{"compound": "triclinic In3Sn4P3S4", "space_group": "P1", "method": "r2SCAN+rVV10", "enthalpy of formation [eV per atom]": -0.4}
{"compound": "tetragonal Mg2Tl", "space_group": "I41/amd", "method": "r²SCAN", "enthalpy of formation [eV per atom]": 0.0}